First-principles data

PdSeS (No. 14), biaxially strained by -2.4% in the (010) plane; DFT-PBEsol; m_h* (harmonic average over directions): 0.764 m0; E_strained − E_unstrained: 11.49 meV per atom; average in-plane stress (tensile positive): -3.646 GPa
FePtPdNi (No. 160), biaxially strained by +1% in the (10-10) plane; PET-OMat-S (machine-learned potential); mean atomic volume: 14 Å³/atom
AlGaN2 (No. 156); DFT-PBE; calculated minimum direct energy gap: 2.696 eV
MgCu2-type ZrFe2; DFT-PBEsol; density: 8.083 g/cm3; mean NN distance: 2.593 Å; lattice parameter along the a axis: 6.935 Å; average distance from the Fe site to its 6 nearest neighbors: 2.452 Å [measured: density 7614 kg/m³, or 7.614 g/cm³ (C15 Laves, polycrystal, X-ray density), a = 7.073 Å (C15, 298 K)]